Simulation summary

amorphous In-Ga-Zn-O (In:Ga:Zn = 3:2:1), O atom (neighbours Zn at 1.95 Å (which has 5 O), In at 2.02 Å (5 O), In at 2.34 Å (6 O); 1.89 Å from the defect) at an O vacancy (charge +2; the missing O was bonded to 3 In and 1 Ga; nearest metals In at 2.1 Å, In at 2.5 Å, In at 2.5 Å, Ga at 2.8 Å and Ga at 3.7 Å)
functional: r2SCAN ΔSCF
remark: not checked against measurements; a learned potential made the glass; without the cell's charged background, about 0.2 eV higher per unit of positive charge
core-electron binding energy shift ΔCEBE of O 1s from the O mean in the defect-free film: -0.66 eV

m-HfO2, Br substituting for O, charge +3, on the O site with 3 Hf at 2.04 to 2.14 Å, atom: O with 1 Br at 2.00 Å and 3 Hf at 2.16 to 2.31 Å, 2.0 Å from the defect
functional: PBEsol ΔSCF on r2SCAN geometries
remark: such values missed their lab check
oxygen 1s core-electron binding energy minus its value at the same site in the defect-free lattice: 1.34 eV
O 1s core-level binding energy shift relative to the average over O sites in the perfect crystal: 1.10 eV